## powellite (MoCaO4), sheared by +6.75% between the [110] and [001] axes
PBEsol results
strain energy per atom: 5.980 meV/atom
σ_shear: 2.188 GPa